{"formula": "Ba2CuN2", "sg": "I4/mmm, #139", "case": "neutral B_i defect, 25-atom supercell, referenced to the pure elements", "xc": "LDA", "remark": "doubtful: it includes the strain energy of another functional's geometry", "formation energy [eV]": -2.6}
{"formula": "RhPt3Al4", "sg": "R3, #146", "case": "Pd_Pt defect, 1 out of 12", "xc": "MS1", "density of states within about 0.4 eV of the Fermi level [states/eV per atom]": 0.415}